Calculated properties

According to r²SCAN, O diffusion along the Σ11 (113)[1-10] symmetric tilt grain boundary in fcc Au (remark: this method missed its lab check) has a migration barrier of the interstitial O (along [1-10]) of 0.50 eV and a migration barrier of the interstitial O (along [33-2]) of 0.62 eV.